Calculated properties

## reactant complex of the gas-phase oxidative addition Ru(chd)(CO)2 + H2S → RuH(chd)(SH)(CO)2, singlet; chd: 1,3-cyclohexadiene
ωB97X-D3(BJ) results
scissile S–H bond distance: 1.34 angstrom
S–H Mayer BO (bond cleaved in the reaction): 0.95
Ru–S distance (bond formed in the reaction): 2.40 angstrom
Ru-S Mayer bond order (bond formed by the reaction): 0.58
Ru–H distance (bond formed in the reaction): 3.11 angstrom
Ru-H Mayer bond order (bond formed by the reaction): 0.00